First-principles data

Rb$_{2}$TlAs (P2$_{1}$/m) | r2SCAN+rVV10 | splitting of the top two valence bands 0.02 eV
Ba$_{2}$AlSe$_{4}$ (P2$_{1}$/m) | r2SCAN+rVV10 | plasma frequency 3.01 eV | root-mean-square Fermi velocity 11.9 ×10⁵ m/s | resistivity–mean free path product (ρλ) 64.1 ×10⁻¹⁶ Ω m² | minimum plasma frequency 0.09 eV | highest plasma frequency ω$_{p}$ in any direction 5.22 eV | resistivity × MFP along the best axis 21.4 ×10⁻¹⁶ Ω m²
Hf$_{3}$Pd$_{4}$ (R-3) | r2SCAN meta-GGA | ΔE$_{f}$ -0.73 eV/atom
NaAuSe2 (P21/c) | r2SCAN meta-GGA | CBM effective mass 1.10 m_0
Sr2MgIn (Cmcm) | r2SCAN meta-GGA | elastic stiffness C11 61.9 GPa | elastic stiffness C12 11.3 GPa | elastic stiffness C13 7.2 GPa | elastic stiffness C22 58.3 GPa | elastic stiffness C23 19.5 GPa | elastic stiffness C33 50.1 GPa
La$_{3}$Y (P-6m2) | r2SCAN meta-GGA | inverse volume compressibility 26.7 GPa
Ca$_{2}$RhIr$_{3}$Sn$_{4}$ (P-4m2) | r2SCAN meta-GGA | real part of the dielectric function at 633 nm -6.8 | imaginary part of the dielectric function at 633 nm 15
Fr$_{4}$CrS$_{4}$ (P4$_{2}$/nmc) | r2SCAN+rVV10 | Fr-site V$_{zz}$ 13.5 ×10²¹ V/m² | asymmetry parameter of the electric field gradient at Fr 0.49 | Cr-site V$_{zz}$ 1.17 ×10²¹ V/m² | asymmetry parameter of the electric field gradient at Cr 0.01 | Cr quadrupolar coupling constant C$_{Q}$ (absolute value) 4.25 MHz | Cr NQR frequency ν$_{NQR}$ (highest line) 2.12 MHz
LiAuCm$_{4}$O$_{8}$ (Cmmm) | r2SCAN meta-GGA | electron effective mass along the a axis 0.94 m_0 | electron m* (∥ c) 0.94 m_0
Na4BiInO6 (C2) | r2SCAN meta-GGA | slope of E$_{g}$ versus pressure 43.2 meV/GPa | theoretical ∂E$_{g}$/∂(ln V) -3.50 eV | theoretical hydrostatic deformation potential of the lowest direct gap (dE/d ln V) -3.58 eV | inverse volume compressibility 80.9 GPa
NaSn$_{2}$Cl$_{5}$ (Pnnm) | r2SCAN+rVV10 | bulk modulus K 18 GPa
ZnSbF$_{6}$ (R-3) | r2SCAN meta-GGA | electron occupation of the 3d subshell per zinc atom 9.9 | centre of gravity of the occupied Zn 3d states with respect to the Fermi energy -5.99 eV | electron occupation of the 5s subshell per antimony atom 1.3 | centre of gravity of the occupied Sb 5s states with respect to the Fermi energy -7.33 eV | electron occupation of the 5p subshell per antimony atom 0.9 | centre of gravity of the occupied Sb 5p states with respect to the Fermi energy -7.65 eV
TiAgIn2 (P4/mmm) | r2SCAN meta-GGA | elastic stiffness C11 151 GPa | elastic stiffness C12 52.2 GPa | elastic stiffness C13 75.8 GPa | elastic stiffness C33 112 GPa | elastic stiffness C44 46.8 GPa | elastic stiffness C66 42.5 GPa
Co3AuAl4 (P4/mmm) | r2SCAN + spin-orbit coupling | MAE/V -0.68 MJ/m³ | MCA energy -0.14 meV per magnetic atom | spin magnetization μ₀M 0.29 T
vanadium tetrafluoride (Pmna) | r2SCAN+U+rVV10 | average atomic basin volume of vanadium from Bader analysis 6.6 Å^3 | average atomic basin volume of fluorine from Bader analysis 13.5 Å^3
Zr$_{9}$Mo$_{4}$S (P6$_{3}$/mmc) | r2SCAN meta-GGA | electron occupation of the 4d subshell per zirconium atom 3.0 | centre of gravity of the occupied Zr 4d states with respect to the Fermi energy -1.67 eV | electron occupation of the 4d subshell per molybdenum atom 5.3 | centre of gravity of the occupied Mo 4d states with respect to the Fermi energy -2.16 eV | electron occupation of the 3p subshell per sulfur atom 4.5 | centre of gravity of the occupied S 3p states with respect to the Fermi energy -6.02 eV
Ca$_{3}$BN$_{2}$I$_{3}$ (R32) | r2SCAN+rVV10 | ΔE$_{f}$ -1.65 eV/atom
TaCoRuGa (F-43m) | r2SCAN meta-GGA | CIE 1976 lightness 74 | CIELAB a* 0.00 | colour coordinate b* -3 | C*$_{ab}$ 3
Y$_{2}$InSn$_{3}$ (Cmmm) | r2SCAN meta-GGA | interband contribution to ε$_{2}$ at 0.5 eV 64 | interband contribution to ε$_{2}$ at 0.75 eV 64 | interband contribution to ε$_{2}$ at 1 eV 41 | interband contribution to ε$_{2}$ at 1.25 eV 29 | interband contribution to ε$_{2}$ at 1.5 eV 25 | interband contribution to ε$_{2}$ at 2 eV 18
C14H8AgN5 (C2/c) | r2SCAN+rVV10 | in-plane effective electron mass m*$_{e}$,∥ 1.3 m_0 | electron effective mass for density of states calculations 4.5 m_0 | effective conduction band density of states (300 K) 2.4e+20 cm^-3 | gap to the next-higher conduction band 0.09 eV | hole effective mass 7.1 m_0 | effective mass of holes within the layers 4.8 m_0
Nb5SnB2 (I4/mcm) | r2SCAN meta-GGA | real part of the dielectric function at 633 nm 2.8 | imaginary part of the dielectric function at 633 nm 23
AcFePdH$_{6}$ (P-6m2) | r2SCAN meta-GGA | shortest Fe–H bond length 1.67 Å | shortest Pd–H bond length 1.84 Å | shortest Ac–H bond length 2.65 Å
Tl$_{5}$SbO$_{5}$ (Cmc2$_{1}$) | r2SCAN meta-GGA | ΔE$_{f}$ -1.04 eV/atom
La$_{2}$MnSnO$_{6}$ (R-3) | r2SCAN+U | average atomic basin volume of lanthanum from Bader analysis 18.5 Å^3 | average atomic basin volume of manganese from Bader analysis 9.3 Å^3 | average atomic basin volume of tin from Bader analysis 9.5 Å^3 | average atomic basin volume of oxygen from Bader analysis 13.2 Å^3
ScZrN (P-6m2) | r2SCAN meta-GGA | ρ × λ (worst axis) 57.7 ×10⁻¹⁶ Ω m²
SrTcO4F (C2/m) | r2SCAN meta-GGA | shortest Tc–O bond length 1.70 Å | shortest Sr–F bond length 2.32 Å
HgNp(PO$_{4}$)$_{2}$ (C2/m) | r2SCAN+U | atomic volume 15.7 A^3/atom
MgVBO4 (Cmcm) | r2SCAN+U | ⟨q$_{Bader}$⟩(Mg) 1.76 e | ⟨q$_{Bader}$⟩(V) 1.95 e | ⟨q$_{Bader}$⟩(B) 2.42 e | ⟨q$_{Bader}$⟩(O) -1.53 e
TaCl$_{4}$F (I-4) | r2SCAN+rVV10 | electron effective mass for density of states calculations 6.5 m_0 | effective conduction band density of states (300 K) 4.2e+20 cm^-3 | gap to the next-higher conduction band 0.07 eV | hole effective mass 33 m_0 | m$_{h}$* (DOS) 23 m_0 | effective valence band density of states (300 K) 2.7e+21 cm^-3
Tb$_{3}$ONSe$_{2}$ (C2/m) | r2SCAN meta-GGA (remark: 4f levels left out) | slope of E$_{g}$ versus pressure -32.7 meV/GPa | theoretical ∂E$_{g}$/∂(ln V) 2.49 eV | theoretical hydrostatic deformation potential of the lowest direct gap (dE/d ln V) 2.26 eV | inverse volume compressibility 76.0 GPa
Cs2(UO2)2(SO4)3 (P-421m) | r2SCAN meta-GGA | U-site V$_{zz}$ 101 ×10²¹ V/m² | asymmetry parameter of the electric field gradient at U 0.05
ordered Ta$_{1.5}$Nb$_{0.5}$Mn (P4/mmm) | r2SCAN meta-GGA | Fermi-level density of states 0.46 per eV per atom